Calculated properties

Crystal  Space group  System  Method  Remark  Adsorption energy per Cl atom (against ½ Cl2, negative if bound, without zero-point energy) [eV]
Ag  Fm3̄m, #225  free-standing (111) slab, 0.71 nm thick,, slab of 3 atomic layers, ordered Cl adlayer (6.9 atoms/nm²) on the top surface  PBEsol on rescaled r²SCAN geometries  not checked against measurements; the adsorbed atoms are so close that they probably repel and overlap  -1.08